## bare Mo(110), band of the rock of CH3 bonded to Al (the lower in wavenumber of 2 such; one mode per cell) at the reacting site after the step AlMe3 → AlMe2* + Me*, 1.1 nm² cell
r²SCAN+rVV10 results
remark: not checked against measurements; the product may have lower forms
IR intensity per cell with the field normal to the surface: 0.0 km/mol

## amorphous GaF3, ligand transfer F* + Hacac → acac* + HF, which hands acac to a top Ga atom (originally bonded to 5 F), 1.39 nm² cell
ωB97M-V//r²SCAN+rVV10 results
remark: r2SCAN+rVV10 missed its lab check on barriers; a lower path may exist; one site of one small amorphous model; other bonds change too; the product has a lower form
overall activation energy with desorption included, taken as the largest climb from any state to a later one: 1.56 eV

## zinc blende GaN co-doped with 12.5% Sr and 12.5% Sn on the cation sites, zero stress, one Ga₃₆Sr₆Sn₆N₄₈ special quasirandom structure (SQS)
LDA results
remark: not checked against measurements
lattice constant a: 4.632 angstrom

## Cl on O's site in amorphous InGaZnO4 of low density (4.75 g/cm³)
r²SCAN results
remark: a learned potential made the glass; not checked against measurements; the sites that gave a value needn't be typical
standard deviation over sites of the Fermi level, counted upwards from the conduction band minimum, at which the ion takes two electrons and parts into a neutral O vacancy and a distant ion (charge +1): 0.23 eV

## hafnium monocarbide (HfC) (Fm-3m, No. 225), interstitial F (Fᵢ), kick-out configuration with F on the C site, in equilibrium with 1 bar F₂, provided no compound precipitates
PBEsol on rescaled r²SCAN geometries results
remark: not checked against measurements
log10 of the equilibrium concentration of dissolved F in atoms per host atom at 100 °C: -7.5
log10 of the equilibrium concentration of dissolved F in atoms per host atom at 400 °C: -5.5
log10 of the equilibrium concentration of dissolved F in atoms per host atom at 800 °C: -4.5

## (0001)-oriented hexagonal La₂O₃ with a hydroxylated surface (OH coverage: 10.0 nm⁻²), those unreacted O-H bonds that were held in place (4 per cell) around the step O-H* + HfCl4 → O-HfCl3* + HCl, cell covering 1.2 square nanometres
finite-field PBEsol results
remark: not checked against measurements; one of several forms of this termination; the product may have lower forms; each bond is taken as a local mode
total integrated IR intensity of their stretching bands after the step (out-of-plane polarization): 53 km/mol

## H adatom on Al/Co-terminated CoAl(110) pre-dosed with N(CH₃)₂ at 3.3 nm⁻², 0.91 nm² of surface per periodic cell
rev-vdW-DF2 results
remark: this method missed its lab check on clean surfaces
reaction energy of formation from gaseous H₂: -0.75 eV
shift in adsorption energy vs. the clean surface (positive if weaker): -0.01 eV

## amorphous oxide of Ga and Zn in the atomic ratio 1:5, Zn atom (bonded to 4 O; 3.23 Å from the defect) at an O vacancy holding one H (charge -1; as H on metal; the missing O was bonded to 1 Ga and 2 Zn; nearest metals Ga at 1.5 Å, Zn at 1.5 Å, Zn at 1.9 Å, Zn at 3.1 Å and Zn at 3.2 Å)
r²SCAN results
remark: such values missed their lab check; a learned potential made the glass; it may ionize in a larger cell; metals trap two of the electrons, and in HSE06 such forms are almost never as stable as charge +1; the sign means little, as η is near 1
⁶⁷Zn quadrupole coupling constant (C_Q): -23.6 MHz
asymmetry parameter of the nuclear quadrupole interaction: 0.92

## Al(N(CH3)2)2Cl adsorbed on Al/Cu-terminated η2-CuAl(001) (axes b < c < a)
RPBE//rev-vdW-DF2 results
remark: the same calculation in rev-vdW-DF2 missed its lab check on binding energies
free energy of adsorption with harmonic vibrational contributions at 200 °C and 10 Pa: 0.01 eV
free energy of adsorption with harmonic vibrational contributions at 300 °C and 10 Pa: 0.34 eV
free energy of adsorption with harmonic vibrational contributions at 400 °C and 10 Pa: 0.66 eV

## ordered Hf₀.₅Zr₀.₅O₂ (Pc, No. 7), Sr substituting for Hf next to Y substituting for Hf (Sr_{Hf}–Y_{Hf}), polar orthorhombic phase, Hf and Zr in alternate (001) planes, charge -1, atom: Sr with 8 O at 2.33 to 3.00 Å, part of the defect
r²SCAN results
ground-state partial charge on strontium from Bader analysis: 1.60 e

## silicon carbodiimide nitride (Si₂CN₄) (Aea2, No. 41), interstitial Ti (Tiᵢ)
HSE06 results
closest titanium–nitrogen distance, charge state +3: 2.10 angstrom
closest titanium–nitrogen distance, charge state +2: 2.19 angstrom
closest titanium–nitrogen distance, charge state +1: 2.02 angstrom
closest titanium–nitrogen distance, charge state 0: 2.02 angstrom
closest titanium–nitrogen distance, charge state -1: 2.08 angstrom
closest titanium–carbon distance, charge state -2: 2.03 angstrom

## silanol-terminated SiO₂(101) in the α-cristobalite structure, α_OH = 4.9 OH/nm² (single silanols only), reaction O-WCl4* + H2O2 → O-WCl3(OOH)* + HCl (co-reactant's ligand exchange; following O-H* + WCl5 → O-WCl4* + HCl; the grafted W is bonded to one O and one OH of the surface), cell cross-section 1.63 nm² parallel to the surface
r²SCAN+rVV10 results
remark: the saddle may be that of another motion
lower bound on ν_imag at the transition state: 51 1/cm